Calculated properties

[SCAN+rVV10] AsF8PTl2 [C2] (remark: doubtful: it includes the strain energy of another functional's geometry): energy of mixing from TlAsF4 and TlPF4 in the C2 structure = 4.052 meV/atom